gaseous Nb(NtBu)(OMe)3 by PBE0-D3(BJ) -> R(Nb-N), central atom-ligand 1.751 Å, R(Nb-O), central atom-ligand 1.898 Å, IAO partial charge of the central Nb atom 1.58 e, atoms-in-molecules (AIM) charge of the central Nb atom 2.61 e
amorphous SiO<sub>2</sub> after drying, with 1.4 free OH/nm² and exposed, strained Si centers, N atom (bonded to H, N and C) of intact adsorbed benzotriazole, coverage 0.69 × 10¹⁴ cm⁻² by HSE06 ΔSCF on r2SCAN+rVV10 geometries (remark: its lab check passed, but had no case like this; one small patch, and a learned potential made the glass; the surface is metastable, as it has a lower form; less sure, as electrons probably drifted into a level that the hole pulls down) -> BE(N 1s) relative to E<sub>vac</sub> of the surface prior to adsorption (single-line experimental calibration) 408.86 eV
the reaction Al(N(CH3)2)2(Cp)* → Al(N(CH3)2)2* + (Cp)* on Al-terminated Al3Ta(110) by rev-vdW-DF2 (remark: the barrier may be too low, as DFT didn't follow the whole path) -> Al-C separation at the saddle point for the dissociating bond 3.06 Å, magnitude of the imaginary frequency at the transition state in the rigid-slab approximation 63 cm^-1, transition-state net Bader charge of the adsorbate -1.46 e, ZPE correction to E<sub>a</sub>,fwd -0.05 eV
gaseous AlMe(vinyl), name: methyl(vinyl)aluminium by ωB97M-V without VV10//ωB97X-D3(BJ) (remark: not checked against measurements) -> rotationally averaged electronic polarisability in the static limit 11.9 Å^3
the reaction NH* + O* → OH* + N* on Mo(110) by rev-vdW-DF2 (remark: not checked against measurements) -> ΔE<sub>rxn</sub> (species adsorbed separately) 0.92 eV
gas-phase reaction SiH2I2 + H2O → SiH2I(OH) + HI by PBE0-D3(BJ) (remark: not checked against measurements; the barrier from the reactants' complex may be much higher) -> ΔH‡ (298 K), one step, relative to separated reactants 38.3 kJ/mol, Eyring activation entropy of one step at 298 K and 1 bar, with separated reactants as reference -149 J/(mol K)
an O vacancy with added Cl near the interface of amorphous HfO2 on amorphous InGaZn4O7, 0.6 Å into the amorphous InGaZn4O7 from interface 1 by HISS (remark: one site in one model; a nearby site is lower; a lower state of another sort isn't counted; includes a wider rearrangement of the stack; a lower structure may be missing; not checked against measurements) -> reaction energy for defect passivation using Cl<sub>2</sub> molecules as source or sink of atoms, Fermi level at the middle of the amorphous InGaZn<sub>4</sub>O<sub>7</sub> band gap (exothermic negative) -0.41 eV, E<sub>reaction</sub> (passivation by HCl, −1/2 H<sub>2</sub>) at E<sub>F</sub> = E<sub>midgap</sub> of a-InGaZn<sub>4</sub>O<sub>7</sub>, negative for exothermic 0.61 eV
amorphous AlOF, ligand transfer F* + HCl → Cl* + HF, which hands Cl to a top Al atom (originally bonded to 4 F and 2 O), 1.39 nm² surface cell by r2SCAN+rVV10 (remark: this method missed its lab check on barriers; a higher saddle may lie on the way; one site of one small amorphous model; the barrier may be largely the molecule's release from another site; the saddle may be that of another motion; the starting site has a lower form) -> activation energy E<sub>a</sub>, referenced to the adsorbed state 0.89 eV, E<sub>TS</sub> relative to the separated reactants 0.19 eV, reverse activation barrier relative to an intermediate 0.57 eV, effective barrier including desorption, defined as the largest rise from any state to a later state 1.03 eV
cyclo[CH(SiH2)CHCHCHCH] adsorbed on Si-terminated NiSi2(111) by r2SCAN+rVV10//rev-vdW-DF2 (remark: the same calculation in rev-vdW-DF2 missed its lab check) -> reaction energy to form it from the gases SiH<sub>4</sub>, CH<sub>4</sub> and H<sub>2</sub> 5.00 eV
low-density a-InGaZnO<sub>4</sub> (ρ = 5.53 g/cm³), Ga atom (bonded to 4 O; 3.79 Å from the defect) at an O vacancy (charge 0; the missing O was bonded to 1 Ga and 3 Zn; nearest metals Zn at 1.7 Å, Ga at 1.8 Å, Zn at 2.2 Å, Zn at 3.3 Å and Zn at 3.5 Å) by LAK on r2SCAN geometries (remark: such values missed their lab check; a learned potential made the glass) -> ⁷¹Ga NMR quadrupolar coupling parameter C_Q 12.0 MHz
non-crystalline Si<sub>3</sub>N<sub>4</sub> with 4.3 surface NH<sub>2</sub> and 4.3 surface NH per square nanometer, tricarbonyl(1,3-cyclohexadiene)ruthenium adsorbed on a full inhibitor layer of acetylacetone (enol) (bound by Hacac + NH2* → C5H7O2* + NH3; 3.4 per nm²), less one molecule per cell,, 1.16 nm² supercell by transition-state theory on ωB97M-V//r2SCAN+rVV10 (remark: not checked against measurements; one patch of a glass that a learned potential made; the slab has a lower form; with estimated vibrations) -> Arrhenius activation energy for molecular desorption (250 °C) 0.75 eV, log10 of the rate constant for non-dissociative desorption in s⁻¹ at 150 °C 9.1, log10 of the rate constant for non-dissociative desorption in s⁻¹ at 250 °C 10.8, log10 of the rate constant for non-dissociative desorption in s⁻¹ at 350 °C 12.0
4H-SiC, nearest-neighbor H<sub>i</sub>–V<sub>Si</sub> pair, 4H polytype, charge -2, spin 1/2, on the quasi-cubic site of Si, about C1 symmetry, nucleus: C with 4 Si at 1.88 to 1.90 Å, 2.91 Å from the atom with the most spin by r2SCAN on HSE06 geometries -> Voronoi atomic spin population ρ 0.040 electrons